Computed values

With HSE06@PBE, we obtain for a sheet of CdCl2 an electron affinity (EA) of 3.83 eV.